Calculated properties

At the HSE level, Y₄SiPTeSe (space group P2/m) shows a volume of 25.2 Å³ per atom.
At the SevenNet-0 (machine-learned potential) level, MgSc₃Fe₂ intermetallic (space group P4/mmm) shows a volume of 18.1 Å³ per atom.